First-principles data

When the (001) surface of AuAg3 in Cmcm (9.4 Å film) is calculated with r2SCAN meta-GGA, the mean distance to the nearest neighbour is 2.885 Å, the distance between the film's outermost nuclei is 7.142 Å and the shortest distance between two atoms is 2.879 Å. When Al₂Pt₅Y in I4/mmm is calculated with r²SCAN+SOC (remark: doubtful: it includes the strain energy of another functional's geometry), the energy of formation is -1.10 eV per atom. When the point defect C_As (site 5 of 8) in Al₃Ga₃In₂As₈ in R3m (12.5% C) is calculated with GGA-PBEsol, the calculated gap between filled and empty levels is 0.000 eV. We ran HSEsol on the point defect N_O (site 1 of 3) in ZnMg₅O₆ in R32 (1 in 24) and found that its calculated gap between filled and empty levels is 2.291 eV, its net spin moment of the cell is 1 μB and its largest spin moment on one atom is 0.678 μB.